First-principles data

formula, space group, theory, remark, energy of mixing from Zr2TiN2 and Hf2TiN2 in the C2/m structure [meV/atom]
Ti2ZrHf3N4, Cm, r2SCAN+rVV10, doubtful: it includes the strain energy of another functional's geometry, -0.477
HfZrTiN2, Cm, DFT-LDA, doubtful: it includes the strain energy of another functional's geometry, 0.600